Computed values

crystal; space group; system; theory; remark; result
zincite (zinc oxide); -; hafnium substituting for zinc, in its lowest form at each charge; DFT-r2SCAN; not checked against measurements; "Ω_rel for q = +2 with E_F at the valence-band maximum 12.8 Å^3; charge-state +2 relaxation volume, Fermi level pinned to the conduction band edge 16.1 Å^3; gradient of formation energy against tensile biaxial strain, (001) plane, charge +2, p-type limit (E_F at VBM) -184 meV/%; ∂E_form/∂ε for [100] uniaxial loading with free lateral relaxation, tensile strain positive, charge +2, Fermi energy at the VBM -48 meV/%"
wurtzite aluminum nitride; P63mc, No. 186; ruthenium substituting for aluminum, in its lowest form at each charge; DD-r2SCAN; "the spin is unsure; not checked against measurements"; "Ω_rel for q = -1 with E_F at the valence-band maximum 6.9 Å^3; charge-state -1 relaxation volume, Fermi level pinned to the conduction band edge -0.2 Å^3; gradient of formation energy against tensile biaxial strain, (001) plane, charge -1, p-type limit (E_F at VBM) -372 meV/%; ∂E_form/∂ε for [100] uniaxial loading with free lateral relaxation, tensile strain positive, charge -1, Fermi energy at the VBM -132 meV/%"
ruthenium; P63/mmc, No. 194; interstitial bromine (Br_i) diffusion, at the highest saddle for diffusion in three dimensions, Br next to 5 Ru, host Ru displaced off the lattice sites; DFT-r2SCAN; rough, from a coarse k-mesh; trace of the relaxation volume tensor 27.5 Å^3
PdAl; P213, No. 198; off-center substitutional Cl at the Pd site; DFT-r2SCAN; -; "Ω_rel (supercell size: 216 sites) 9.7 Å^3; shortest defect–Al distance 2.42 Å; Cl defect-atom offset from the site center, Δr 0.72 Å; QTAIM charge of the Cl defect atom -1.04 e"